Simulation summary

crystal; space group; case; method; remark; result
trigonal ordered Zr0.25Ti0.75Pd3; P-3m1; -; r2SCAN meta-GGA; -; calculated band-gap energy 0.00 eV
cubic strontium tin fluoride SrSnF6; Fm-3m; -; DFT-LDA; doubtful: it includes the strain energy of another functional's geometry; formation energy from the elements -3.25 eV atom⁻¹
orthorhombic Sc-Cu compound Sc3Cu; Immm; -; SG4; -; electronic density of states near the Fermi level (within about 0.4 eV) 1.243 states/eV per atom
triclinic niobium tungsten sulfide NbWS4; P1; -; GFN1-xTB (tight binding); -; electronic density of states near the Fermi level (within about 0.4 eV) 0.706 states/eV per atom
rhombohedral Au4InSb3O8; R-3m; -; r2SCAN meta-GGA; -; effective mass of electrons 0.47 mₑ
D1a TiCu4; -; substitutional Mg impurity at the Ti site, 1 of 6 replaced; r²SCAN+SOC; -; electronic density of states near the Fermi level (within about 0.4 eV) 0.331 states/eV per atom
trigonal Hf3ZrSe3Te5; P3m1; neutral Hf self-interstitial, pure-element reservoirs, 48-atom supercell; r²SCAN+D3(BJ); -; formation enthalpy -0.25 eV
cubic Hg3Se2Cl2; I213; substitutional Bi impurity at the Se site, 1 of 8 replaced; DFT (PBEsol); -; "total spin magnetic moment of the cell 0.997 Bohr magnetons; maximum site-projected spin moment 0.185 Bohr magnetons"
(110)-oriented tetragonal Zr-V-Ru compound Zr5VRu4 surface; P4/mmm; film thickness 4.6 Å; HISS; "not the ground state; doubtful: it includes the strain energy of another functional's geometry"; specific surface energy 2.26 J m⁻²
(001)-oriented rock salt ScAs surface; Fm-3m; film thickness 13.5 Å; DFT-LDA; -; workfunction 4.56 eV
tetragonal yttrium manganese iridium silicide Y2MnIr4Si3; P-4m2; substitutional Zr impurity at the Y site, 1 of 8 replaced; r2SCAN meta-GGA; not the ground state; "electronic density of states near the Fermi level (within about 0.4 eV) 0.500 states/eV per atom; spin polarization P close to the Fermi level -4.73 %; total spin magnetic moment of the cell 14.01 Bohr magnetons; maximum site-projected spin moment 3.620 Bohr magnetons"
(11-20)-oriented hexagonal Au-Ag-In compound Au3Ag2In surface; P-6m2; film thickness 4.4 Å; DFT (PBEsol); -; specific surface energy 1.01 J m⁻²
(11-20)-oriented hexagonal hafnium gallium tin nitride Hf4GaSnN2 surface; P-6m2; film thickness 8.0 Å; PET-OMAD-S (machine-learned potential); -; specific surface energy 1.76 J m⁻²
triclinic Mo-Co-Al compound Mo2CoAl9; P1; neutral Al monovacancy (site 5 of 5), 36 atoms per supercell; r2SCAN meta-GGA; -; electronic density of states near the Fermi level (within about 0.4 eV) 0.538 states/eV per atom
hexagonal scandium palladium lead germanide ScPd6PbGe; P-6; -; HISS; -; calculated band-gap energy 0.00 eV
Hf2Sn2PtSe10; -; sheet; vdW-DF-C09; -; conduction band minimum below the vacuum level 5.07 eV
(11-20)-oriented hexagonal ordered Ba0.5Sr0.5O surface; P-6m2; film thickness 3.6 Å; r2SCAN meta-GGA; -; specific surface energy 0.51 J m⁻²
(11-20)-oriented hexagonal ordered YTe0.5Se0.5 surface; P63/mmc; film thickness 10.2 Å; DFT (PBEsol); -; specific surface energy 1.00 J m⁻²
orthorhombic Sc-Pt-Zn compound Sc2Pt5Zn; Pbam; -; HSEsol; -; calculated band-gap energy 0.00 eV
orthorhombic tantalum silicide Ta5Si3; Fmmm; substitutional Co impurity at the Si site (site 1 of 3), 1 of 12 replaced; DFT (PBEsol); doubtful; substitution energy E_sub 1.64 eV
(110)-oriented tetragonal Ti-Rh-Pd compound Ti4RhPd surface; P4/mmm; film thickness 8.6 Å; DFT (PBEsol); -; workfunction 4.18 eV
trigonal yttrium scandium gallium oxide YSc5Ga6O18; P3; -; MACE-MPA-0 (machine-learned potential); -; formation energy from the elements -2.86 eV atom⁻¹
monoclinic ordered PbS0.4Te0.6; C2/m; substitutional Bi impurity at the Te site (site 1 of 2), 1 of 9 replaced; vdW-DF2; doubtful: it includes the strain energy of another functional's geometry; substitution energy E_sub 1.69 eV
(11-20)-oriented rhombohedral magnesium lutetium titanium oxide MgLu2TiO6 surface; R-3; film thickness 5.4 Å; r²SCAN+rVV10; -; conduction band minimum below the vacuum level 2.61 eV
Nb2IrAl3; P63/mmc; (10-10) surface, 8.9 Å film; r2SCAN meta-GGA; -; specific surface energy 1.92 J m⁻²
tetragonal potassium thallium vanadium selenide K2TlVSe4; I-42m; -; DFT (PBEsol); -; effective mass of electrons 1.14 mₑ
rhombohedral gallium telluride Ga7Te10; R32; substitutional Ag impurity at the Ga site (site 1 of 3), 1 of 14 replaced; HSE06 hybrid DFT; -; "calculated maximum gap around the Fermi energy 0.970 eV; total spin magnetic moment of the cell 0.000 Bohr magnetons; maximum site-projected spin moment 0.195 Bohr magnetons"
A15 W; -; -; r2SCAN meta-GGA; doubtful: the average over energy may be far from the value at the Fermi level itself, and can even change the other way; electronic density of states near the Fermi level (within about 0.4 eV) 0.382 states/eV per atom
(100)-oriented tetragonal Ni-Cu-Al compound Ni2CuAl surface; I4/mmm; film thickness 3.7 Å; DFT-LDA; -; calculated band-gap energy 0.00 eV
triclinic InAl5P2As4; P1; neutral In antisite on the Al site (site 4 of 5), pure-element reservoirs, 24-atom supercell; PET-OMat-S+D3(BJ) (machine-learned potential); -; formation enthalpy 0.62 eV
TaW5; C2/m; (110) surface, 6.0 Å film; r²SCAN+SOC; -; electronic density of states near the Fermi level (within about 0.2 eV) 0.737 states/eV per atom
trigonal Sc4Ga2CN; P-3m1; neutral Sc monovacancy (next to 3 C), pure-element reservoirs, 32-atom supercell; r2SCAN meta-GGA; -; formation enthalpy 5.68 eV